Computed values

Formula; Space group; Functional; States at the Fermi level [per eV per atom]
Cu3Se2S; Cc; r2SCAN; 0.81
Mg5Ag; Cm; r2SCAN; 0.30
La3PtCu; C2/m; r2SCAN; 0.86
MgZnGa2; Pnma; r2SCAN; 0.26